Computed values

Formula & Case & Method & Remark & Ea [eV] \\
\hline
pristine Mo(110) & reaction C8H17S* → C8H17* + S* at a full inhibitor layer of 1-octanethiol (bound by OctSH → C8H17S* + ½ H2; 5.9 per nm²), 1.54 nm² cell & optB88-vdW//r2SCAN+rVV10 & r2SCAN+rVV10 missed its lab check on layers' densities and losses & 0.67 \\
a-HfO2 with an OH site density of 6.7 sites/nm² & reaction C3H3N2* + H* → imidazole at a full inhibitor layer of imidazole (bound by imidazole + OH* → C3H3N2* + H2O; 3.3 per nm²), 1.19 nm² cell & r2SCAN+rVV10 & this method missed its lab check on layers' densities and losses; one patch of a glass that a learned potential made & 0.13 \\